DFT-PBE run on AgGdS2 (11-20) surface [R3m], t_film = 6.6 Å finished: largest single-site spin moment (m_max) = 6.786 μ_B
DFT-PBE run on α-Si3N4 [P31c], neutral vacant silicon site (Va_Si) (site 2 of 2), 28-atom simulation cell (remark: doubtful) finished: largest single-site spin moment (m_max) = 0.612 μ_B